{"compound": "tetragonal intermetallic V2ZnCu", "space_group": "P4mm", "method": "PET-MAD-S 1.6 (machine-learned potential)", "elastic stiffness constant C44 [GPa]": 74.38, "ν (Hill average)": 0.328}
{"compound": "BaRh2Sb", "space_group": "R-3m", "method": "SG4", "volume [A^3/atom]": 23.9}
{"compound": "orthorhombic TiZr2SiO8", "space_group": "C222", "method": "evGW0@r2SCAN", "calculated bandgap [eV]": 5.03}
{"compound": "trigonal intermetallic AgIn2SnBi", "space_group": "P3m1", "method": "MS2", "density of electronic states g(E) within roughly 0.2 eV on either side of the Fermi level [states/eV per atom]": 0.472}
{"compound": "CuAlTe2", "space_group": "I-42d", "system": "-0.8% biaxial strain in the (001) plane", "method": "GGA-PBEsol", "remark": "without LO-TO splitting", "highest phonon wavenumber at q = 0 (without LO–TO splitting) [cm^-1]": 320}
{"compound": "cubic manganese iron silicide MnFe2Si", "space_group": "Fm-3m", "system": "[110], [001] shear strain component = +3.6%", "method": "HSE", "remark": "doubtful: the cells may be in different spin or electronic states, so their differences needn't come from the stated change", "density of electronic states g(E) within roughly 0.2 eV on either side of the Fermi level [states/eV per atom]": 0.360, "spin polarization near EF [%]": -29.09, "maximum local spin moment [Bohr magnetons]": 3.733, "total energy per atom referenced to zero strain [meV per atom]": -84.33, "stress in shear [GPa]": -4.061}
{"compound": "tetragonal ordered Ba2Sb0.5P0.5", "space_group": "P4/mmm", "method": "HSE", "calculated bandgap [eV]": 0.00}
{"compound": "tetragonal ordered Hf0.5Zr0.5RuSn", "space_group": "P-4m2", "method": "DFT-LDA", "density of electronic states g(E) within roughly 0.2 eV on either side of the Fermi level [states/eV per atom]": 1.567}
{"compound": "monoclinic GaAgSe2O8", "space_group": "C2/m", "system": "at the lattice parameters of AgAlSe2O8", "method": "HSE", "average nearest-neighbor distance [angstrom]": 1.713, "⟨dNN⟩ (Ga site, 6-fold coordination) [angstrom]": 1.962}
{"compound": "monoclinic ordered Ta0.5Nb0.5As0.5P0.5", "space_group": "Pc", "system": "(010)-plane biaxial strain: +1.5%", "method": "SevenNet-l3i5 (machine-learned potential)", "lowest optical-branch frequency at the BZ center (negative for an imaginary mode) [cm^-1]": 93.10}
{"compound": "rhombohedral potassium osmium fluoride KOsF6", "space_group": "R-3", "method": "SevenNet-0 (machine-learned potential)", "remark": "without LO-TO splitting", "highest phonon wavenumber at q = 0 (without LO–TO splitting) [cm^-1]": 612}
{"compound": "tetragonal GeTe3", "space_group": "P4/mmm", "method": "HSE", "remark": "doubtful: it includes the strain energy of another functional's geometry", "E_f [eV/atom]": 0.10}